Simulation summary

1. PbSnSe2 (lead tin selenide) (R-3m), (11-20) facet, 8.7 Å film: PBE ionization energy 4.64 eV
2. zinc-blende AlAs (1 1 0), 12.2 Å film: r2SCAN ionization energy 5.63 eV; vs measured: AlAs (F-43m): ionisation energy = 6 eV
3. Zr2S2SeTe (Pm), sheet, 3 layers: r2SCAN+D3(BJ)-ATM ionization energy 5.30 eV
4. ScAlN2 (R-3m), (11-20) surface, 7.6 Å film: LDA ionization energy 3.95 eV
5. NaSbSeTe (11-20) (R3m), 6.3 Å film: PBE+D3(BJ) ionization energy 4.60 eV
6. GeSiN2O (Cm), (010) surface, 7.5 Å film: HSE03 ionization energy 7.23 eV
7. Ge2Si (1 0 0) (C2/m), 17.8 Å film, hydrogen-capped: PBEsol ionization energy 4.32 eV
8. GaAlP2 (R3m), (11-20) surface, 11.6 Å film: MS2 ionization energy 5.83 eV